Calculated properties

With GGA-PBEsol, we obtain for the Ga2AsN (0 1 0) surface (space group Cm, no. 8) (10.7-Å-thick slab) an ionization potential of 5.32 eV.
Calculations on a sheet of NiSO (space group R3m) (1 layer) with rev-vdW-DF2 (remark: doubtful) yield an ionization potential of 5.73 eV.
Calculations on Al2InGa3As6 (space group Cm, no. 8) with MACE-MPA-0 (machine-learned potential) yield an excess enthalpy over a mechanical mixture of Cm InGaAs2 and Cm AlGaAs2 of 5.780 meV atom⁻¹.
With HSE06@PBE, we obtain for the Sr3As4 (0 1 0) surface (space group Fdd2, no. 43) (8.9-Å-thick slab) a theoretical E_g of 1.24 eV.